Computed values

Calculations on monoclinic BrCoI in Cc, monoclinic with r2SCAN+U yield a density of 4.18 g/cc and an energy relative to the most stable decomposition products of 4 meV atom⁻¹.
Calculations on orthorhombic As₃Cu₅La in Cmcm, orthorhombic with r²SCAN yield a density of 7.66 g/cc, an energy relative to the most stable decomposition products of 25 meV atom⁻¹, a cohesive energy of the solid of 3.97 eV/atom and a DOS at E_F of 0.26 per eV per atom.
With r²SCAN, we obtain for monoclinic CuMgSe₃Te in P2₁, monoclinic a density of 5.58 g/cc, an energy relative to the most stable decomposition products of 75 meV atom⁻¹, a cohesive energy of the solid of 3.06 eV/atom and a DOS at E_F of 0.41 per eV per atom.
Calculations on Cs2BiInCl6 in Fm-3m with r2SCAN+rVV10 yield a density of 3.80 g/cc, an energy relative to the most stable decomposition products of 107 meV atom⁻¹ and a cohesive energy of the solid of 3.13 eV/atom.
Calculations on rhombohedral BiCaI₆K in R3, rhombohedral with vdW-DF-cx yield a density of 4.45 g/cc and an energy relative to the most stable decomposition products of 86 meV atom⁻¹.
With PBE, we obtain for tetragonal FeLiO₂ in I4̄2d, tetragonal a density of 3.55 g/cc, an energy relative to the most stable decomposition products of 2 meV atom⁻¹ and a cohesive energy of the solid of 4.86 eV/atom. Experiment gives FeLiO2 (cubic, Fm-3m) a density of 4.368 g/cm³ (single crystal).
With r²SCAN, we obtain for orthorhombic Cu₂LiP in Cmcm, orthorhombic a density of 4.88 g/cc, a cohesive energy of the solid of 3.51 eV/atom and a DOS at E_F of 0.283 per eV per atom.
With r2SCAN+D4, we obtain for monoclinic Cl₂Cu in P2₁/c, monoclinic a density of 3.80 g/cc. When Cl2Cu (C2/m) is measured, the density is 3386 kg/m³ (298 K).
Calculations on rhombohedral Ba₃Ho₄O₉ in R3, rhombohedral with PBEsol yield a density of 7.66 g/cc.
Calculations on CaCu5-type LaCo5 in P6/mmm with r²SCAN yield a density of 8.13 g/cc, an energy relative to the most stable decomposition products of 66 meV atom⁻¹, a cohesive energy of the solid of 4.55 eV/atom and a DOS at E_F of 0.77 per eV per atom. As measured, it has a density of 8.03 g/cm³ (approximate).
Calculations on orthorhombic MnSiTh in Pnma, orthorhombic with r²SCAN yield a density of 8.48 g/cc, an energy relative to the most stable decomposition products of -6 meV atom⁻¹, a cohesive energy of the solid of 5.17 eV/atom and a DOS at E_F of 0.46 per eV per atom.
Calculations on tetragonal CuScYZn in P4/nmm, tetragonal with r²SCAN yield a density of 5.56 g/cc, an energy relative to the most stable decomposition products of 20 meV atom⁻¹, a cohesive energy of the solid of 3.68 eV/atom and a DOS at E_F of 0.80 per eV per atom.